Simulation summary

Crystal, Space group, Case, Functional, Remark, Result
W, Im-3m, "(111) biaxial tension, equal in-plane strains, zero out-of-plane normal stress", GGA-PBEsol, not checked against measurements; in r2SCAN an instability sets in before the peak, ideal biaxial strength (first peak of the true stress) 52.3 GPa; engineering biaxial strain at the peak stress 20 %
"B-substituted SiGe (F-43m, 3.7% B occupancy on the Ge site, 8.7×10²⁰ cm⁻³)", -, "ordered alloy, neutral dopants in a periodic supercell, undoped r2SCAN lattice parameters, without SOC", LAK on r2SCAN geometries, not checked against measurements, Fermi level below the valence band edge (undoped host with as many holes in rigid bands) 0.321 eV; density of states at the Fermi level (undoped host with as many holes in rigid bands) 4.4e+21 per eV per cm³
Rh(211): SiH3OC(CF3)(CHC(CF3)(O))* -> SiH2OC(CF3)(CHC(CF3)(O))* + H*, -, -, RPBE//rev-vdW-DF2, not checked against measurements, reaction energy (each species adsorbed separately) -0.72 eV
Cu(hfac)(vtms) adsorbed on Al-terminated θ-CuAl2(001) precovered with 21.9 Cu per nm², -, "1.83 nm² cell, hfac: hexafluoroacetylacetonate, vtms: vinyltrimethylsilane, SiC5H12", rev-vdW-DF2, the surface itself rearranges; the layer rearranges into a lower form than its reference; it may split as it lands; the layer is metastable, shortest bond from adsorbate Cu to surface Cu 2.42 Å; shortest bond from adsorbate O to surface Cu 1.98 Å; shortest bond from adsorbate C to surface Cu 2.14 Å; longest Cu-C bond length within the adsorbate 2.20 Å; longest C-C bond length within the adsorbate 1.55 Å; longest C-Si bond length within the adsorbate 1.89 Å
F⁻ production by DEA to gas-phase SiFBr3 with SiBr3 as the neutral fragment, -, -, CCSD(T)//ωB97X-D3(BJ), not checked against measurements, thermochemical threshold energy at 0 K 3.11 eV
TiSi, Pnma, 0.2 at% Si above stoichiometry, r2SCAN + dilute-defect thermodynamics, this method missed its lab check on diffusion in compounds; a lower path may exist, "effective activation energy at 300 °C of diffusion by the Si antisite-vacancy pair, formation plus migration (along c) 2.91 eV"
amorphous In-Ga-Zn-O (In:Ga:Zn = 4:2:3), -, "O atom (of a hydroxyl; neighbours Ga at 1.90 Å (which has 5 O), Zn at 1.96 Å (4 O); H at 0.981 Å; 0.98 Å from the defect) at interstitial H (charge -1; as a hydroxyl; nearest metals Zn at 2.4 Å, Ga at 2.5 Å, Zn at 3.0 Å, In at 3.2 Å and Ga at 3.3 Å)", LAK on r2SCAN geometries, "such values missed their lab check; a learned potential made the glass; it may ionize in a larger cell; metals trap two of the electrons, and in HSE06 such forms are almost never as stable as charge +1; includes a lasting rearrangement of the glass", quadrupole coupling C_Q of ¹⁷O 6.82 MHz; field-gradient asymmetry η 0.83
sinoite (Si2N2O), -, "V_{Si} defect, net spin moment: 1 μB for charge -1, 0 μB for charge -2, metastable defect configuration for charge -2", HISS, one charge is never the lowest (negative U); this method missed its lab check, transition level above valence band (-1/-2) 3.10 eV; transition level below conduction band (-1/-2) 4.33 eV